Computed values

Calculations on cubic AlF3 ((001) plane strained biaxially by +1%) with r²SCAN+D3(BJ) yield a strain-induced change in total energy of 2.385 meV atom⁻¹ and an average in-plane stress (tensile positive) of 3.204 GPa.
With PET-OMAD-S+D3(BJ) (machine-learned potential), we obtain for Li4AlGa3O8 [#1] ((001)-plane biaxial strain: +2.4%, cell clamped out of plane) a strain-induced change in total energy of 8.146 meV atom⁻¹ and an average in-plane stress (tensile positive) of 5.031 GPa.
Calculations on double perovskite Cs2AgSbCl6 [Fm-3m] (-3% uniaxial strain along [001]) with DFT-PBE yield a strain-induced change in total energy of 2.372 meV atom⁻¹ and a uniaxial stress (+ tensile, − compressive) of -0.844 GPa.
With PET-OMat-S+D3(BJ) (machine-learned potential), we obtain for BiSbSe2Te [R3m] (+1.5% biaxial strain in the (0001) plane, other dimensions held) a strain-induced change in total energy of 3.634 meV atom⁻¹ and an average in-plane stress (tensile positive) of 1.320 GPa.
Calculations on ZnSnPAs [#24] ((001) plane strained biaxially by -2%) with MACE-MPA-0 (machine-learned potential) yield a strain-induced change in total energy of 5.006 meV atom⁻¹ and an average in-plane stress (tensile positive) of -1.622 GPa.
Calculations on tetragonal PbTiO3 ((001) plane strained biaxially by -1.5%) with DFT-PBEsol yield a strain-induced change in total energy of 1.334 meV atom⁻¹ and an average in-plane stress (tensile positive) of -1.330 GPa.
With DFT-PBEsol, we obtain for Na3Li2F5 [#166] (ε_[0001] = +1.5%, uniaxial) a strain-induced change in total energy of 0.539 meV atom⁻¹ and a uniaxial stress (+ tensile, − compressive) of 1.444 GPa.
With MACE-MPA-0+D3(BJ) (machine-learned potential), we obtain for Mo2SSe2Te [#156] (ε_[0001] = -0.75%, uniaxial) a strain-induced change in total energy of 0.204 meV atom⁻¹ and a uniaxial stress (+ tensile, − compressive) of -0.419 GPa.